Task: estimate the DFT-PBEsol result for Hf3Zr2N4 (C2/m) (at 2.5 GPa).
Answer: DOS near E_F (about ±0.2 eV) 0.367 states/eV per atom